Relaxed structures from a DFT study of Ga on Ir's site at the 1/2⟨110⟩ 60° dislocation in Ir (Fm-3m)

They can include metastable forms and reference structures, such as a clean host or a free molecule. Learned potentials proposed many of the starting structures, and made any amorphous part.

The defect in the dipole's cell (GaIr629), relaxed in PBEsol with the first 420 atoms held:
630
Lattice="41.2196 0 -0.6772 1.2199 26.5685 0.7014 0 0 8.1259" pbc="T T T"
Ir 34.02 0.874 -0.262
Ir 29.19 1.041 -0.292
Ir 24.336 1.26 -0.314
Ir 35.643 3.057 -0.193
Ir 30.854 3.17 -0.224
Ir 26.027 3.374 -0.24
Ir 32.51 5.323 -0.163
Ir 27.737 5.492 -0.171
Ir 22.82 5.698 -0.175
Ir 40.429 3.069 -0.131
Ir 37.247 5.254 -0.142
Ir 34.148 7.5 -0.118
Ir 38.822 7.468 -0.115
Ir 29.502 7.641 -0.119
Ir 24.94 7.872 -0.109
Ir 20.484 8.04 -0.073
Ir 35.735 9.694 -0.085
Ir 31.114 9.81 -0.072
Ir 26.536 10.019 -0.053
Ir 16.011 7.983 0.024
Ir 21.998 10.23 -0.01
Ir 32.693 11.983 -0.032
Ir 28.119 12.183 -0.007
Ir 23.564 12.403 0.025
Ir 29.71 14.351 0.036
Ir 17.475 10.246 0.074
Ir 19.005 12.484 0.07
Ir 25.146 14.57 0.064
Ir 15.953 14.682 0.139
Ir 20.551 14.695 0.09
Ir 31.289 16.51 0.081
Ir 26.728 16.74 0.107
Ir 22.118 16.889 0.12
Ir 32.864 18.65 0.14
Ir 12.946 10.178 0.213
Ir 14.444 12.432 0.158
Ir 28.342 18.902 0.157
Ir 23.715 19.074 0.159
Ir 30.177 21.048 0.21
Ir 25.382 21.24 0.206
Ir 11.497 7.925 0.259
Ir 31.897 23.159 0.285
Ir 27.056 23.379 0.269
Ir 28.732 25.497 0.338
Ir 23.893 25.694 0.313
Ir 33.594 25.281 0.363
Ir 2.274 7.549 0.544
Ir 6.922 7.704 0.468
Ir 3.997 3.19 0.607
Ir 0.762 5.301 0.563
Ir 5.506 5.436 0.586
Ir 8.803 3.365 0.669
Ir 10.305 5.602 0.677
Ir 12.145 1.304 0.775
Ir 17.028 1.386 0.948
Ir 13.699 3.519 0.879
Ir 21.9 1.357 1.022
Ir 18.641 3.585 1.041
Ir 31.609 0.943 1.074
Ir 26.766 1.15 1.052
Ir 33.252 3.097 1.143
Ir 28.447 3.265 1.122
Ir 23.597 3.489 1.104
Ir 15.245 5.711 1.092
Ir 38.034 3.048 1.187
Ir 34.88 5.274 1.2
Ir 39.614 5.263 1.228
Ir 30.131 5.398 1.186
Ir 25.317 5.599 1.183
Ir 20.22 5.746 1.175
Ir 36.484 7.469 1.239
Ir 41.159 7.496 1.235
Ir 31.819 7.558 1.235
Ir 27.206 7.746 1.238
Ir 18.258 8.008 1.315
Ir 22.705 7.995 1.259
Ir 33.421 9.737 1.276
Ir 28.818 9.905 1.289
Ir 24.265 10.141 1.319
Ir 34.992 11.925 1.309
Ir 30.401 12.073 1.334
Ir 19.733 10.259 1.379
Ir 25.842 12.299 1.363
Ir 21.284 12.469 1.398
Ir 31.987 14.239 1.375
Ir 27.432 14.466 1.405
Ir 22.851 14.649 1.43
Ir 13.752 7.978 1.495
Ir 15.216 10.219 1.49
Ir 16.726 12.467 1.462
Ir 13.652 14.636 1.533
Ir 18.251 14.704 1.465
Ir 29.015 16.632 1.451
Ir 24.428 16.827 1.468
Ir 15.171 16.891 1.512
Ir 19.802 16.921 1.481
Ir 30.62 18.785 1.506
Ir 26.037 19 1.513
Ir 16.707 19.131 1.51
Ir 21.382 19.122 1.511
Ir 13.537 21.285 1.504
Ir 18.272 21.353 1.531
Ir 15.081 23.522 1.514
Ir 11.82 25.629 1.454
Ir 12.154 12.372 1.579
Ir 32.638 20.94 1.566
Ir 27.77 21.151 1.564
Ir 23.007 21.306 1.554
Ir 29.471 23.274 1.63
Ir 24.653 23.467 1.613
Ir 19.867 23.557 1.579
Ir 16.652 25.742 1.564
Ir 21.483 25.749 1.647
Ir 9.222 7.81 1.74
Ir 10.664 10.097 1.656
Ir 31.159 25.386 1.703
Ir 26.309 25.604 1.682
Ir 1.602 3.119 1.934
Ir 3.131 5.362 1.928
Ir 4.603 7.618 1.871
Ir 6.399 3.274 1.99
Ir 7.892 5.521 1.958
Ir 9.719 1.218 2.072
Ir 11.224 3.461 2.081
Ir 14.583 1.353 2.225
Ir 19.468 1.397 2.347
Ir 16.165 3.555 2.34
Ir 12.782 5.647 2.277
Ir 34.02 0.874 2.447
Ir 29.19 1.041 2.416
Ir 24.336 1.26 2.395
Ir 21.138 3.581 2.435
Ir 35.643 3.057 2.515
Ir 30.854 3.17 2.485
Ir 26.027 3.374 2.469
Ir 32.51 5.323 2.546
Ir 27.737 5.492 2.538
Ir 17.706 5.741 2.507
Ir 22.82 5.698 2.534
Ir 40.429 3.069 2.577
Ir 37.247 5.254 2.567
Ir 34.148 7.5 2.59
Ir 38.822 7.468 2.594
Ir 29.502 7.641 2.589
Ir 24.94 7.872 2.6
Ir 20.484 8.04 2.636
Ir 35.735 9.694 2.624
Ir 31.114 9.81 2.636
Ir 16.011 7.983 2.732
Ir 26.536 10.019 2.656
Ir 21.998 10.23 2.698
Ir 32.693 11.983 2.677
Ir 28.119 12.183 2.702
Ir 23.564 12.403 2.733
Ir 29.71 14.351 2.745
Ir 17.475 10.246 2.783
Ir 19.005 12.484 2.778
Ir 25.146 14.57 2.772
Ir 15.953 14.682 2.848
Ir 20.551 14.695 2.799
Ir 31.289 16.51 2.79
Ir 26.728 16.74 2.816
Ir 17.486 16.921 2.847
Ir 22.118 16.889 2.828
Ir 32.864 18.65 2.849
Ir 12.688 23.464 2.837
Ir 12.946 10.178 2.922
Ir 14.444 12.432 2.867
Ir 28.342 18.902 2.866
Ir 14.371 19.093 2.871
Ir 19.045 19.142 2.863
Ir 23.715 19.074 2.867
Ir 30.177 21.048 2.919
Ir 25.382 21.24 2.915
Ir 15.905 21.333 2.87
Ir 20.639 21.343 2.898
Ir 17.475 23.554 2.904
Ir 14.233 25.7 2.857
Ir 11.497 7.925 2.968
Ir 31.897 23.159 2.993
Ir 27.056 23.379 2.977
Ir 22.258 23.529 2.953
Ir 28.732 25.497 3.046
Ir 23.893 25.694 3.022
Ir 19.07 25.762 2.969
Ir 33.594 25.281 3.072
Ir 6.922 7.704 3.177
Ir 3.997 3.19 3.316
Ir 0.762 5.301 3.272
Ir 5.506 5.436 3.295
Ir 2.274 7.549 3.253
Ir 8.803 3.365 3.377
Ir 10.305 5.602 3.386
Ir 12.145 1.304 3.484
Ir 13.699 3.519 3.587
Ir 17.028 1.386 3.657
Ir 21.9 1.357 3.731
Ir 18.641 3.585 3.749
Ir 31.609 0.943 3.783
Ir 26.766 1.15 3.761
Ir 28.447 3.265 3.831
Ir 23.597 3.489 3.813
Ir 15.245 5.711 3.801
Ir 38.034 3.048 3.895
Ir 33.252 3.097 3.852
Ir 34.88 5.274 3.908
Ir 39.614 5.263 3.937
Ir 30.131 5.398 3.894
Ir 25.317 5.599 3.892
Ir 20.22 5.746 3.883
Ir 36.484 7.469 3.947
Ir 41.159 7.496 3.944
Ir 31.819 7.558 3.943
Ir 27.206 7.746 3.947
Ir 18.258 8.008 4.023
Ir 22.705 7.995 3.968
Ir 33.421 9.737 3.985
Ir 28.818 9.905 3.998
Ir 24.265 10.141 4.028
Ir 34.992 11.925 4.018
Ir 30.401 12.073 4.043
Ir 19.733 10.259 4.088
Ir 25.842 12.299 4.071
Ir 21.284 12.469 4.106
Ir 31.987 14.239 4.084
Ir 27.432 14.466 4.114
Ir 22.851 14.649 4.139
Ir 13.752 7.978 4.203
Ir 15.216 10.219 4.199
Ir 16.726 12.467 4.17
Ir 13.652 14.636 4.241
Ir 18.251 14.704 4.174
Ir 29.015 16.632 4.16
Ir 24.428 16.827 4.177
Ir 15.171 16.891 4.221
Ir 19.802 16.921 4.19
Ir 30.62 18.785 4.215
Ir 26.037 19 4.222
Ir 16.707 19.132 4.218
Ir 21.382 19.122 4.219
Ir 13.537 21.285 4.213
Ir 18.272 21.353 4.239
Ir 15.081 23.522 4.222
Ir 11.82 25.629 4.163
Ir 12.154 12.372 4.288
Ir 32.638 20.94 4.275
Ir 27.77 21.151 4.273
Ir 23.007 21.306 4.263
Ir 29.471 23.274 4.339
Ir 24.653 23.467 4.322
Ir 19.867 23.557 4.287
Ir 16.652 25.742 4.273
Ir 9.222 7.81 4.449
Ir 10.664 10.097 4.365
Ir 31.159 25.386 4.411
Ir 26.309 25.604 4.39
Ir 21.483 25.749 4.355
Ir 1.602 3.119 4.642
Ir 3.131 5.362 4.637
Ir 4.603 7.618 4.579
Ir 6.399 3.274 4.699
Ir 7.892 5.521 4.667
Ir 9.719 1.218 4.78
Ir 11.224 3.461 4.79
Ir 14.583 1.353 4.933
Ir 16.165 3.555 5.048
Ir 12.782 5.647 4.985
Ir 29.19 1.041 5.125
Ir 24.336 1.26 5.103
Ir 19.468 1.397 5.056
Ir 21.138 3.581 5.144
Ir 34.02 0.874 5.156
Ir 35.643 3.057 5.224
Ir 30.854 3.17 5.194
Ir 26.027 3.374 5.178
Ir 27.737 5.492 5.246
Ir 17.706 5.741 5.216
Ir 22.82 5.698 5.243
Ir 40.429 3.069 5.286
Ir 32.51 5.323 5.254
Ir 37.247 5.254 5.275
Ir 34.148 7.5 5.299
Ir 38.822 7.468 5.302
Ir 29.502 7.641 5.298
Ir 24.94 7.872 5.308
Ir 20.484 8.04 5.344
Ir 35.735 9.694 5.333
Ir 31.114 9.81 5.345
Ir 16.011 7.983 5.441
Ir 26.536 10.019 5.365
Ir 21.998 10.23 5.407
Ir 32.693 11.983 5.385
Ir 28.119 12.183 5.411
Ir 23.564 12.403 5.442
Ir 17.475 10.246 5.492
Ir 19.005 12.484 5.487
Ir 29.71 14.351 5.454
Ir 25.146 14.57 5.481
Ir 20.551 14.695 5.508
Ir 31.289 16.51 5.499
Ir 26.728 16.74 5.525
Ir 22.118 16.889 5.537
Ir 12.688 23.464 5.546
Ir 12.946 10.178 5.63
Ir 14.444 12.432 5.576
Ir 15.953 14.682 5.556
Ir 17.486 16.921 5.556
Ir 32.864 18.65 5.557
Ir 28.342 18.902 5.574
Ir 14.371 19.093 5.58
Ir 19.045 19.142 5.572
Ir 23.715 19.074 5.576
Ir 30.177 21.048 5.628
Ir 25.382 21.24 5.623
Ir 15.905 21.333 5.579
Ir 20.639 21.343 5.607
Ir 17.475 23.554 5.613
Ir 14.233 25.7 5.565
Ir 11.497 7.925 5.676
Ir 31.897 23.159 5.702
Ir 27.056 23.379 5.686
Ir 22.258 23.529 5.662
Ir 23.893 25.694 5.73
Ir 19.07 25.762 5.678
Ir 33.594 25.281 5.78
Ir 28.732 25.497 5.755
Ir 6.922 7.704 5.885
Ir 3.997 3.19 6.024
Ir 0.762 5.301 5.981
Ir 5.506 5.436 6.003
Ir 2.274 7.549 5.961
Ir 8.803 3.365 6.086
Ir 10.305 5.602 6.094
Ir 12.145 1.304 6.192
Ir 13.699 3.519 6.296
Ir 17.028 1.386 6.366
Ir 21.9 1.357 6.439
Ir 31.609 0.943 6.492
Ir 26.766 1.15 6.47
Ir 28.447 3.265 6.539
Ir 23.597 3.489 6.521
Ir 18.641 3.585 6.458
Ir 15.245 5.711 6.509
Ir 38.034 3.048 6.604
Ir 33.252 3.097 6.561
Ir 34.88 5.274 6.617
Ir 39.614 5.263 6.645
Ir 30.131 5.398 6.603
Ir 25.317 5.599 6.6
Ir 20.22 5.746 6.592
Ir 36.484 7.469 6.656
Ir 41.159 7.496 6.652
Ir 31.819 7.558 6.652
Ir 27.206 7.746 6.655
Ir 18.258 8.008 6.732
Ir 22.705 7.995 6.677
Ir 33.421 9.737 6.694
Ir 28.818 9.905 6.707
Ir 24.265 10.141 6.737
Ir 34.992 11.925 6.726
Ir 19.733 10.259 6.796
Ir 30.401 12.073 6.752
Ir 25.842 12.299 6.78
Ir 21.284 12.469 6.815
Ir 31.987 14.239 6.792
Ir 27.432 14.466 6.823
Ir 22.851 14.649 6.848
Ir 13.752 7.978 6.912
Ir 15.216 10.219 6.908
Ir 16.726 12.467 6.879
Ir 18.251 14.704 6.882
Ir 29.015 16.632 6.869
Ir 24.428 16.827 6.886
Ir 15.171 16.891 6.929
Ir 19.802 16.921 6.899
Ir 30.62 18.785 6.923
Ir 26.037 19 6.931
Ir 16.707 19.132 6.927
Ir 21.382 19.122 6.928
Ir 13.537 21.285 6.922
Ir 18.272 21.353 6.948
Ir 15.081 23.522 6.931
Ir 11.82 25.629 6.871
Ir 12.154 12.372 6.997
Ir 13.652 14.636 6.95
Ir 32.638 20.94 6.983
Ir 27.77 21.151 6.981
Ir 23.007 21.306 6.971
Ir 29.471 23.274 7.048
Ir 24.653 23.467 7.03
Ir 19.867 23.557 6.996
Ir 16.652 25.742 6.982
Ir 10.664 10.097 7.074
Ir 31.159 25.386 7.12
Ir 26.309 25.604 7.099
Ir 21.483 25.749 7.064
Ir 9.222 7.81 7.158
Ir 3.131 5.362 7.346
Ir 4.603 7.618 7.288
Ir 1.602 3.119 7.351
Ir 6.399 3.274 7.407
Ir 7.892 5.521 7.376
Ir 9.719 1.218 7.489
Ir 11.224 3.461 7.498
Ir 14.583 1.353 7.642
Ir 12.782 5.647 7.694
Ir 19.468 1.397 7.765
Ir 16.165 3.555 7.757
Ir 21.138 3.581 7.852
Ir 17.706 5.741 7.925
Ir 17.486 16.921 8.265
Ir 14.371 19.093 8.289
Ir 19.045 19.142 8.28
Ir 15.905 21.333 8.287
Ir 20.639 21.343 8.316
Ir 12.688 23.464 8.254
Ir 17.475 23.554 8.321
Ir 14.233 25.7 8.274
Ir 22.258 23.529 8.371
Ir 19.07 25.762 8.387
Ir 38.846 0.857 -0.199
Ir 40.366 9.702 -0.108
Ir 37.294 11.904 -0.061
Ir 40.353 16.389 -0.058
Ir 38.829 14.136 -0.048
Ir 34.267 14.158 0.005
Ir 35.825 16.354 0.034
Ir 41.852 18.66 0.011
Ir 37.311 18.583 0.103
Ir 11.352 14.571 0.229
Ir 35.214 20.876 0.218
Ir 9.859 12.288 0.303
Ir 40.225 20.887 0.261
Ir 36.824 23.019 0.338
Ir 8.375 9.993 0.386
Ir 5.272 12.084 0.449
Ir 6.762 14.384 0.358
Ir 3.676 16.468 0.441
Ir 41.755 23.087 0.425
Ir 38.456 25.218 0.421
Ir 3.773 9.812 0.504
Ir 2.175 14.212 0.521
Ir 2.461 0.946 0.604
Ir 0.671 11.951 0.557
Ir 7.289 1.119 0.678
Ir 36.43 0.848 1.117
Ir 38.052 9.685 1.261
Ir 39.595 11.921 1.269
Ir 36.548 14.125 1.338
Ir 41.106 14.158 1.261
Ir 38.088 16.357 1.347
Ir 2.132 25.267 1.274
Ir 33.558 16.405 1.417
Ir 39.558 18.619 1.412
Ir 4.01 20.955 1.401
Ir 5.482 23.209 1.395
Ir 6.976 25.444 1.383
Ir 35.09 18.575 1.481
Ir 12.036 19.035 1.531
Ir 8.791 21.142 1.48
Ir 10.291 23.389 1.457
Ir 9.056 14.485 1.643
Ir 10.546 16.769 1.58
Ir 7.399 18.87 1.617
Ir 37.763 20.86 1.587
Ir 7.565 12.187 1.733
Ir 5.947 16.581 1.701
Ir 39.303 23.049 1.731
Ir 34.338 23.054 1.657
Ir 36.023 25.221 1.744
Ir 6.079 9.892 1.807
Ir 4.468 14.286 1.793
Ir 40.902 25.244 1.827
Ir 0.049 0.882 1.904
Ir 1.461 9.746 1.897
Ir 2.971 12.014 1.865
Ir 1.396 16.408 1.902
Ga 2.832 18.697 1.869
Ir 4.871 1.029 1.996
Ir 1.403 20.929 2.35
Ir 38.846 0.856 2.511
Ir 40.366 9.701 2.6
Ir 37.293 11.903 2.647
Ir 40.346 16.381 2.645
Ir 38.828 14.136 2.662
Ir 34.267 14.158 2.713
Ir 35.825 16.354 2.743
Ir 41.781 18.652 2.739
Ir 3.035 23.08 2.674
Ir 4.55 25.347 2.696
Ir 37.311 18.58 2.81
Ir 6.398 21.053 2.815
Ir 11.169 21.221 2.849
Ir 7.89 23.3 2.782
Ir 9.405 25.545 2.772
Ir 11.352 14.57 2.938
Ir 12.856 16.84 2.894
Ir 9.714 18.961 2.915
Ir 35.214 20.876 2.928
Ir 9.859 12.287 3.012
Ir 8.241 16.682 2.988
Ir 5.06 18.768 3.008
Ir 40.204 20.887 2.972
Ir 36.824 23.02 3.047
Ir 8.376 9.991 3.094
Ir 6.76 14.386 3.067
Ir 41.761 23.076 3.144
Ir 38.457 25.218 3.13
Ir 3.773 9.81 3.213
Ir 5.272 12.085 3.155
Ir 2.175 14.211 3.231
Ir 3.668 16.452 3.153
Ir 2.46 0.945 3.312
Ir 0.67 11.947 3.267
Ir 7.291 1.121 3.387
Ir 36.43 0.848 3.826
Ir 38.051 9.683 3.97
Ir 39.59 11.913 3.978
Ir 36.548 14.125 4.046
Ir 41.108 14.159 3.969
Ir 2.131 25.265 3.983
Ir 33.56 16.405 4.126
Ir 38.086 16.354 4.056
Ir 39.54 18.626 4.131
Ir 3.997 20.959 4.107
Ir 5.478 23.206 4.102
Ir 6.986 25.451 4.091
Ir 35.092 18.576 4.192
Ir 12.038 19.035 4.24
Ir 8.791 21.144 4.186
Ir 10.292 23.389 4.165
Ir 10.547 16.77 4.288
Ir 7.386 18.873 4.309
Ir 37.746 20.862 4.298
Ir 7.567 12.184 4.441
Ir 9.055 14.484 4.35
Ir 5.948 16.585 4.406
Ir 39.298 23.045 4.441
Ir 34.337 23.055 4.365
Ir 6.079 9.894 4.518
Ir 4.47 14.276 4.507
Ir 36.024 25.221 4.452
Ir 40.9 25.238 4.533
Ir 0.049 0.881 4.613
Ir 1.461 9.746 4.606
Ir 2.969 12.005 4.573
Ir 1.391 16.412 4.601
Ir 2.827 18.631 4.58
Ir 4.871 1.029 4.705
Ir 1.438 20.922 5.064
Ir 38.846 0.856 5.219
Ir 40.366 9.701 5.309
Ir 37.293 11.903 5.356
Ir 38.829 14.135 5.37
Ir 34.268 14.159 5.422
Ir 40.348 16.384 5.356
Ir 41.807 18.648 5.405
Ir 3.04 23.086 5.385
Ir 4.552 25.348 5.403
Ir 35.826 16.356 5.453
Ir 37.325 18.579 5.527
Ir 6.407 21.053 5.524
Ir 7.888 23.302 5.489
Ir 9.406 25.545 5.481
Ir 11.352 14.57 5.646
Ir 12.856 16.839 5.603
Ir 9.692 18.961 5.619
Ir 35.201 20.877 5.637
Ir 11.169 21.219 5.556
Ir 9.86 12.287 5.72
Ir 8.246 16.677 5.693
Ir 40.212 20.882 5.68
Ir 8.377 9.992 5.803
Ir 6.767 14.383 5.772
Ir 5.102 18.759 5.752
Ir 36.82 23.019 5.756
Ir 41.761 23.071 5.85
Ir 38.457 25.217 5.839
Ir 3.774 9.809 5.923
Ir 5.268 12.102 5.864
Ir 2.175 14.211 5.94
Ir 3.67 16.474 5.863
Ir 2.461 0.945 6.021
Ir 0.67 11.953 5.975
Ir 7.291 1.122 6.095
Ir 36.429 0.848 6.534
Ir 38.051 9.684 6.678
Ir 39.591 11.914 6.686
Ir 41.107 14.163 6.68
Ir 2.128 25.267 6.69
Ir 36.548 14.125 6.756
Ir 33.559 16.404 6.834
Ir 38.089 16.353 6.767
Ir 39.562 18.624 6.847
Ir 4.009 20.968 6.812
Ir 5.484 23.209 6.813
Ir 6.987 25.452 6.799
Ir 35.088 18.576 6.899
Ir 12.033 19.035 6.945
Ir 8.795 21.144 6.896
Ir 10.292 23.388 6.874
Ir 10.547 16.769 6.997
Ir 7.403 18.87 7.027
Ir 37.754 20.863 7.006
Ir 7.566 12.186 7.15
Ir 9.056 14.485 7.06
Ir 5.956 16.571 7.11
Ir 39.305 23.045 7.149
Ir 34.337 23.055 7.075
Ir 6.079 9.893 7.222
Ir 4.472 14.276 7.209
Ir 36.023 25.221 7.162
Ir 40.899 25.245 7.242
Ir 0.049 0.882 7.322
Ir 1.461 9.746 7.314
Ir 2.97 12.008 7.283
Ir 1.394 16.423 7.326
Ir 2.856 18.64 7.271
Ir 4.873 1.03 7.414
Ir 1.465 20.93 7.784
Ir 3.044 23.092 8.098
Ir 4.551 25.349 8.111
Ir 6.405 21.055 8.236
Ir 7.894 23.304 8.197
Ir 9.408 25.545 8.19
Ir 12.856 16.84 8.311
Ir 9.712 18.961 8.333
Ir 11.168 21.221 8.266
Ir 8.244 16.681 8.404
Ir 5.142 18.747 8.435
